Simulation summary

crystal  system  functional  remark  result
monoclinic HfO₂  niobium–vacancy defect pair (Nb_Hf–V_O), 4-fold Hf-coordinated O site, mean distance 2.20 Å, total magnetic moment 0 μB for q = +1 and 1 μB for q = 0  HISS  such values missed their lab check  Franck–Condon shift dFC in charge state +1, from the geometry of charge state 0 0.88 eV; dimensionless Huang–Rhys coupling constant S for the defect relaxing in charge state +1 from its charge 0 geometry 19; ħω_eff, charge state q = +1, along the +1/0 configuration coordinate 40 meV; Franck–Condon shift dFC in charge state 0, from the geometry of charge state +1 0.87 eV; dimensionless Huang–Rhys coupling constant S for the defect relaxing in charge state 0 from its charge +1 geometry 19; ħω_eff, charge state q = 0, along the +1/0 configuration coordinate 38 meV
amorphous InGaZnO4  Ga atom (bonded to 4 O; 3.72 Å from the defect) at an O vacancy (charge 0; the missing O was bonded to 2 In and 1 Ga; nearest metals In at 1.4 Å, Ga at 1.7 Å, In at 2.2 Å, Ga at 3.7 Å and Ga at 3.7 Å)  r²SCAN  not checked against measurements; a learned potential made the glass; with the core hole its sign may differ  initial-state Ga 1s core-level shift (CLS) from the mean Ga binding energy in the defect-free film -0.43 eV; change in the atom's initial-state Ga 1s binding energy on introducing the defect 0.02 eV
gaseous AlCl3(OH2)⁺  doublet, cation of: aquatrichloroaluminium  ωB97X-D3(BJ)  -  net Hirshfeld charge on the Al atom 0.54 e; least positive chlorine partial atomic charge (Hirshfeld) -0.11 e; most positive Hirshfeld charge on a single Cl atom 0.09 e; Hirshfeld charge on the aqua ligand 0.40 e; net Hirshfeld spin population at the Al site 0.01; lowest integrated spin density on a single Cl atom (Hirshfeld partitioning) 0.00
bond-breaking step that turns adsorbed Al(C₂H₅)₂F into adsorbed Al(C₂H₅)₂ plus fluorine adatom on Al/Ni-terminated NiAl(110)  -  harmonic transition-state theory on optB88-vdW//rev-vdW-DF2  the same calculation in rev-vdW-DF2 missed its lab check on barriers  base-10 logarithm of the forward reaction rate constant in s⁻¹ at 200 °C 7.6; base-10 logarithm of the forward reaction rate constant in s⁻¹ at 300 °C 8.6; base-10 logarithm of the forward reaction rate constant in s⁻¹ at 400 °C 9.3; log10 of the site-normalized backward rate constant in s⁻¹ at unit coverages, 300 °C 12.8; log10 of the reactive sticking coefficient at 300 °C 0.0